Calculations on an O atom (neighbours In at 2.05 Å (which has 5 O), Zn at 2.06 Å (4 O), Zn at 2.06 Å (4 O), Zn at 2.09 Å (4 O)) in a-InGaZnO4 (low density, 5.24 g/cc) (pristine, quenched model 4, 1 eV broadening, energies calibrated against the measured ZnO peak) with LAK with a full core hole on r2SCAN geometries (remark: such values missed their lab check; a learned potential made the glass) yield an O K-edge onset energy (σ = 0.25 Mb) of 531.05 eV, a center of mass of the O K-edge XAS spectrum between 528 and 548 eV of 538.11 eV, an energy position of peak 1 of 4 in the O K-edge X-ray absorption near-edge structure of 534.2 eV, an O K-edge absorption peak energy (2nd of 4 peaks) of 535.6 eV, an oxygen K-edge NEXAFS peak position (3rd peak out of 4) of 541.7 eV and an O K-edge XANES peak energy (peak 4 of 4) of 547.1 eV.